First-principles data

Crystal  Symmetry  Method  Result  expt.
strontium aluminosilicate  P-3  AM05  formation energy -2.9 eV atom⁻¹  -
Zn2Sn2SSe2Te  Pmm2  r²SCAN  DOS near E_F (about ±0.2 eV) 0.226 states/eV per atom  -
dilithium oxide  P4_2/mnm  r²SCAN  formation energy -1.9 eV atom⁻¹  Li2O (fluorite type, Fm-3m): formation enthalpy -142.4 kcal/mol (298 K)
Au2Ag5  C2/m  GGA-PBEsol  DOS near E_F (about ±0.2 eV) 0.258 states/eV per atom; G_H 32.90 GPa; isotropic Young's modulus in the Voigt–Reuss–Hill (VRH) scheme 91.24 GPa; Poisson's ratio from the Hill-averaged bulk and shear moduli 0.387; polycrystalline longitudinal elastic wave velocity v_l 3.668 km s⁻¹; isotropic aggregate V_S 1.576 km s⁻¹  -